Calculated properties

According to PBE0, SnSiO4 (space group F-43m) has a calculated band gap of 5.46 eV.

According to DFT (PBEsol), Au2CuSn3 (space group R-3c, no. 167) (at 4.5 GPa) has an a of 7.317 Å, a c of 15.78 Å, a mass per unit volume of 11.08 g/cm3, a ⟨d_NN⟩ of 2.650 Å, a minimum first-shell distance around Cu of 2.570 Å and a largest Cu–ligand distance in the first coordination shell of 2.757 Å.

According to DFT (PBEsol), CdMnTe2 (space group Cm, no. 8) (+1.5% shear strain between [100] and [010]) (remark: doubtful: the k-points may have missed a band edge, or a crossing of bands) has a directionally averaged hole effective mass (harmonic mean) of 0.500 mₑ.

According to DFT (PBEsol), FeRuCo6Si8 (space group R3, no. 146) has a V/N of 10.9 A^3/atom.

At the HSE06@PBE level, Y2NAs (space group P3m1, no. 156) shows a calculated direct band gap of 2.010 eV.

According to DFT (PBE), Hf3Ti3CN5 (space group P2/m) has a formation energy of -1.77 eV per atom.

According to SevenNet-0 (machine-learned potential), Sn2Si2CGe3 (space group Pm, no. 6) has a V/N of 22.0 A^3/atom.

According to PET-OMAD-S (machine-learned potential), Ge3Si5 (space group Amm2, no. 38) has a lowest ω_opt(Γ) (< 0 if imaginary) of 63.67 cm-1.